Computed values

| crystal | symmetry | theory | mean electron effective mass [electron masses] |
|---|---|---|---|
| magnesium orthogermanate (Mg₂GeO₄) | Imma | MGGAC | 0.34 |
| AlZn₂SbSO₅ | P1 | DFT (LDA) | 0.22 |